Simulation summary

With r2SCAN with spin–orbit coupling, we obtain for RbReO4 (I41/a) a valence spin splitting of 0.00 meV, a valence spin splitting coefficient α of 0.00 eV Å, a conduction spin splitting of 0.00 meV and a conduction spin splitting coefficient α of 0.00 eV Å.